The etch step (*Cl)(*O)2ZnCl → the surface without it + ZnCl2(g) (ZnCl2 leaving; once the site has reacted with 2 HCl) on clean amorphous InGaZnO4 surface (lateral cell area of 1.16 nm²) was studied in r²SCAN+rVV10 (remark: one patch of a glass that a learned potential made; the saddle covers only part of the step), where its Zn-O distance at the transition state, a bond that the reaction breaks, shorter of two equals 1.93 Å, its Zn–O distance at the saddle point, longer of two bonds broken by the reaction equals 2.03 Å, its chlorine-zinc distance in the transition-state geometry, for the bond that breaks equals 2.74 Å and its lower bound on the imaginary-mode wavenumber of the transition state equals 62 cm^-1.
A C interstitial in α-Al2O3 (charge +1, spin 1/2, about C1 symmetry, nucleus: Al with 6 O at 1.82 to 2.11 Å, 2.77 Å from the atom with the most spin) was studied in PBEsol on HSE06 geometries (remark: this charge is never the stable one), where its ²⁷Al quadrupolar coupling constant equals 5.01 MHz and its net spin within the atom's Voronoi cell equals 0.009 electrons.
An N atom (bonded to 4 Ti at 1.98 to 2.18 Å; 2.2 Å from the defect's centre; in the electrode's outer plane) at a Ti vacancy (in the electrode's outer plane) in a stack of monoclinic ZrO2(010) between TiN(001) electrodes with 5.5 more O per nm² was studied in LAK ΔSCF on r²SCAN geometries (remark: atoms' shifts narrowly missed their lab check; one small model of the interface; includes a wider rearrangement of the stack; atoms move off their sites), where its defect-induced shift in the N 1s binding energy of the same atom equals -0.51 eV.
Within LAK on r²SCAN geometries, a Zn atom (bonded to 4 O; 2.88 Å from the defect) at interstitial H (charge +1; as a hydroxyl; nearest metals In at 2.6 Å, In at 2.7 Å, In at 2.7 Å, Zn at 2.9 Å and Ga at 3.0 Å) in amorphous multicomponent oxide with In, Ga and Zn cations in a mole ratio of 3:1:2 (remark: such values missed their lab check; a learned potential made the glass; the structure isn't a minimum in HSE06) is found to have a ⁶⁷Zn quadrupolar coupling constant C_Q of 22.5 MHz.
Within r²SCAN with semicore states, an O atom (bonded to 2 In and 1 Ga at 1.83 to 2.20 Å) in amorphous multicomponent oxide with In, Ga and Zn cations in a mole ratio of 1:2:1 (quenched, defect-free, sample ID 3) (remark: such values missed their lab check; a learned potential made the glass) is found to have a C_Q (e²qQ/h) of ¹⁷O of 4.25 MHz.
Within B2GP-PLYP-D3(BJ)//ωB97X-D3(BJ), the gas-phase dissociative ionization e⁻ + AgCl(CO) → Ag(CO)⁺ + Cl + 2 e⁻ (remark: not checked against measurements) is found to have a 0 K thermochemical threshold energy of 10.70 eV.
Within r²SCAN-D4//ωB97X-D3(BJ), the gas-phase ion-pair formation e⁻ + GeMe3(dmae) → GeMe2(dmae)⁺ + CH3⁻ + e⁻ (dmae: 2-dimethylaminoethoxo) (remark: not checked against measurements) is found to have a 0 K thermochemical threshold energy of 7.72 eV.
Within PW6B95-D3(BJ)//ωB97X-D3(BJ), the gas-phase reaction Si(OCH3)3(CH2CH2CH3) + Si(NH2)4 → Si(NH2)(OCH3)2(CH2CH2CH3) + Si(NH2)3(OCH3) (second reactant: a molecular model of an amino group; surface modeled: silicon nitride) (remark: not checked against measurements; a lower saddle may exist) is found to have an enthalpy change at 298 K from the separated reactants to the singlet activated complex of step 1 of 2 of 64.5 kJ/mol.